According to HSE06 hybrid DFT, Al on Hf's site next to S on O's site in monoclinic HfO2 in P21/c (in its lowest form at each charge) (remark: its two charges lie on unlike sites or axes; not checked against measurements) has a defect level E(+3/-1) − E$_{v}$, hydrostatic strain with ΔV/V₀ = -1.5% of 2.441 eV, a defect level E(+3/-1) − E$_{v}$, hydrostatic strain with ΔV/V₀ = +1.5% of 2.366 eV, a (+3/-1) charge transition level above the VBM at -2% biaxial strain in the (001) plane of 2.398 eV, a (+3/-1) charge transition level above the VBM at +2% biaxial strain in the (001) plane of 2.415 eV, a CTL (+3/-1) referenced to the valence band edge at -1% strain, uniaxial loading along [100] of 2.428 eV and a CTL (+3/-1) referenced to the valence band edge at +1% strain, uniaxial loading along [100] of 2.366 eV.
At the HSE06 hybrid DFT level, a complex of interstitial fluorine and a vanadium dopant on a silicon site in 4H-carborundum (most favourable atomic arrangement for each defect charge) (remark: not checked against measurements) shows a defect level E(0/-1) − E$_{v}$, hydrostatic strain with ΔV/V₀ = -1.5% of 1.403 eV, a defect level E(0/-1) − E$_{v}$, hydrostatic strain with ΔV/V₀ = +1.5% of 1.316 eV, a (0/-1) charge transition level above the VBM at -2% biaxial strain in the (001) plane of 1.373 eV, a (0/-1) charge transition level above the VBM at +2% biaxial strain in the (001) plane of 1.178 eV, a (0/-1) charge transition level above the VBM at -1% strain under uniaxial stress along [100], most favorable defect orientation of 1.300 eV and a (0/-1) charge transition level above the VBM at +1% strain under uniaxial stress along [100], most favorable defect orientation of 1.300 eV.